DFT results

formula; space group; system; method; remark; result
otavite (cadmium(II) carbonate); -; under biaxial strain of -3.6% in the (10-10) plane, other dimensions fixed; PBE+D3; -; "energy relative to the unstrained cell 22.77 meV/atom; mean in-plane stress, positive in tension -9.404 GPa"
KCaLuH6; P-6m2; -; optB86b-vdW; -; calculated band gap 2.0 eV
Zn2PBr; -; sheet, uniaxial ε = +0.75% along the shortest lattice translation; HSE06@PBE; -; calculated smallest direct gap 1.207 eV
W3Mo5; P2/m; -; PET-MAD-S 1.6 (machine-learned potential); -; bulk modulus 204 GPa
Pt3GeSe4; -; sheet; PBEsol; doubtful: it includes the strain energy of another functional's geometry; formation energy 0.1 eV/atom
Sn2TeSSe2; -; sheet, biaxial in-plane strain ε = +1.5%; HSEsol; -; calculated band gap 0.0 eV
HfSeTe; P3m1; -; rev-vdW-DF2; -; formation energy -1.1 eV/atom
Sn7Ge2Si7; P3m1; under 1 GPa; r2SCAN; -; volume 26 Å³/atom